Within HSE06+D3(BJ), ZnCdSeTe (space group P3m1, no. 156) (-4.5% uniaxial deformation along [1-100], cell otherwise fixed) is found to have a calculated minimum direct energy gap of 1.513 eV.
Within GGA-PBEsol, γ′-Ni2Fe2N (+2.4% equibiaxial strain in (001)) is found to have a density of states within about 0.2 eV of the Fermi energy of 0.923 states/eV per atom, an electron spin polarization in an energy window around EF of -63.95 % and a maximum local spin moment of 3.092 Bohr magnetons.
h-BN (+1% equibiaxial strain in (0001)) was studied in rev-vdW-DF2, where its lattice strain perpendicular to the (0001) planes equals 0.167 %.
Within DFT-LDA, ThB12 (space group Fm-3m, no. 225) is found to have a cell volume per atom of 8.1 Å^3/atom.
ZnCdMg2O4 (space group Pm, no. 6) (+0.8% equibiaxial strain in (001)) was studied in GGA-PBE, where its calculated minimum direct energy gap equals 1.200 eV.
HfGeO4 (space group P-4m2, no. 115) was studied in GGA-PBE (remark: doubtful: the cell is unstable against strain in DFT), where its c11 equals 238.8 GPa, its c12 equals 259.6 GPa, its c13 equals 72.84 GPa, its c33 equals 179.1 GPa and its c44 equals -657.1 GPa.
Within optB88-vdW, ordered W0.5Mo0.5S2 (space group Pmma, no. 51) is found to have a hole eff. mass (directional harmonic avg.) of 0.749 m0.
Within GGA-PBE, AlBN2 (space group P3m1) (at 5 GPa) (remark: doubtful) is found to have an effective mass of electrons of 0.79 m0.
Within DFT-LDA, ordered Sn0.25Si0.75 (space group P3m1, no. 156) is found to have a K0 of 78 GPa.
Within HSE06@PBE, AlY3O6 (space group R3, no. 146) (-1.6% equibiaxial strain in (0001)) is found to have a calculated electronic band gap of 6.66 eV.
ScSb3Se4Te2 (space group R3m, no. 160) (+0.5% equibiaxial strain in (0001)) was studied in PBE+D3(BJ), where its calculated electronic band gap equals 0.47 eV.
Within SevenNet-l3i5 (machine-learned potential), Ni2PdPt (space group C2/m, no. 12) (+1% uniaxial strain parallel to [100]) is found to have an E_strained − E_unstrained of 0.902 meV atom⁻¹ and a uniaxial tensile stress (negative in compression) of 2.123 GPa.